Simulation summary

DFT-LDA predicts that WMoN2 [Pmm2, #25] (under biaxial strain of -0.5% in the (010) plane) has a unit-cell edge length a of 2.815 Å, a lattice parameter b of 2.842 Å, a lattice constant c of 4.885 Å, a theoretical density of 13.08 g/cm³, a nearest-neighbor distance averaged over all atoms of 2.147 Å and a minimum first-shell distance around N of 2.135 Å.